Computed values

Compound & System & Functional & DOS within ~0.2 eV of E$_F$ [states/eV per atom] \\
\hline
CrB-type niobium monoboride (001) surface & 9.5-Å-thick slab & DFT (PBEsol) & 0.308 \\
fcc silver (001) surface & 6.1-Å-thick slab & SCC-DFTB (tight binding) & 0.376 \\